We ran RPBE on migration of the Au_Ti–V_Ti pair in C54 titanium disilicide [Fddd] (path: the lowest for long-range travel along one line) (remark: a rival form or path lies close; not checked against measurements) and found that its migration volume (positive if pressure raises the barrier) is 9.2 Å³, its slope of the migration barrier with tensile biaxial strain in the (001) plane is -123 meV/% and its slope of the migration barrier with tensile strain under uniaxial stress along [100] is -67 meV/%.
When dissociative electron attachment to gas-phase GaF₂(OH) forming OH⁻ and GaF₂ is calculated with CCSD(T)//ωB97X-D3(BJ) (remark: not checked against measurements), the thermochemical threshold energy at 0 K is 2.58 eV.
We ran scalar-relativistic r2SCAN on the sodium–tellurium neutral-atom pair in isolation (lowest electronic state found, head-on collision, vs. center-of-mass energy) (remark: not checked against measurements) and found that its distance of closest approach (at 1000 eV) is 0.517 Å and its distance of closest approach (at 3000 eV) is 0.3458 Å.
We ran ωB97M(2)//PBE0-D3(BJ) on the gas-phase reaction SiH3(NsBu2) → SiH2 + HNsBu2 (remark: not checked against measurements) and found that its reaction enthalpy at 298 K is 265.3 kJ/mol.
When the dissociation step *Ti(NH₂)Cl₄ → *TiCl₄ + *NH₂ on the (100) facet of TiN terminated by both N and Ti is calculated with r2SCAN+rVV10//rev-vdW-DF2 (remark: this method puts whole depositions too far uphill), the reaction energy (each species adsorbed separately) is -0.01 eV.
When Al(N(CH3)2)(hfac) adsorbed on Al-terminated θ-CuAl2(001) (hfac: hexafluoroacetylacetonate) is calculated with rev-vdW-DF2, the work function change on adsorption (one adsorbate per 1.83 nm²) is 0.27 eV and the highest harmonic wavenumber of the adsorbate is 3091 cm-1.
We ran optB88-vdW//rev-vdW-DF2 on the reaction Al(N(CH3)2)3Cl* → Al(N(CH3)2)2Cl* + N(CH3)2* on Al/Sc-terminated Al3Sc(111) (remark: the same calculation in rev-vdW-DF2 missed its lab check) and found that its activation barrier from the adsorbed reactant is 0.73 eV.
When an O atom (bonded to 1 H at 0.97 Å, 1 Zn at 2.14 Å and 2 In at 2.24 to 2.34 Å; bonded to the added H; 2.3 Å into the amorphous InGaZnO4 from the interface) at a Ga vacancy with added H (charge +1; spin moment 1 μB; 2.8 Å into the amorphous InGaZnO4 from the interface) in a stack of amorphous InGaZnO₄ capped with amorphous SiO₂ is calculated with HSE06 ΔSCF (remark: atoms' shifts narrowly missed their lab check; one small model of the interface; the mean of any spin-split line; includes a wider rearrangement of the stack), the core-level O 1s binding-energy shift (relative to the same atom without the defect) is 1.34 eV.